r2SCAN predicts that Cu1 Li1 Si1 (space group Pnma, No. 62) has a min. optical phonon freq. (Γ point) of 90 1/cm and a frequency of the highest optical mode at q = 0 neglecting LO–TO splitting of 403 1/cm.
r²SCAN+U gives chromium niobate (space group C2/m, No. 12) a min. optical phonon freq. (Γ point) of 109 1/cm.
r²SCANh predicts that ordered K₀.₈₇₅Na₀.₁₂₅NbO₂F₂ (space group P1, No. 1) has a min. optical phonon freq. (Γ point) of 35 1/cm and a highest phonon frequency at Γ with the non-analytical term correction of 981 1/cm.
r²SCAN+rVV10 predicts that In2AlAsSe3 (space group P2221) has a min. optical phonon freq. (Γ point) of 47 1/cm, a highest phonon frequency at Γ with the non-analytical term correction of 446 1/cm and a highest principal value of the static permittivity tensor ε(0) of 11.8.